CCSD(T)//ωB97X-D3(BJ) run on gaseous Rh(OH), name: hydroxorhodium (remark: not checked against measurements) finished: vertical ionisation energy (VIE) = 8.41 eV
PBE0-D3(BJ)//ωB97X-D3(BJ) run on gaseous GeCl3(NHMe), name: trichloro(methylamino)germane (remark: not checked against measurements) finished: vertical ionisation energy (VIE) = 9.69 eV, adiabatic IP = 8.90 eV, adiabatic electron affinity = 1.49 eV, vertical detachment energy of the anion = 3.26 eV